DFT results

According to PET-OMat-S (machine-learned potential), wurtzite cadmium selenide in P6₃mc, No. 186 (shear strain of +0.75% between the [112̄0] and [11̄00] directions) has an elastic strain energy of 0.076 meV/atom and a shear stress component of 0.110 GPa.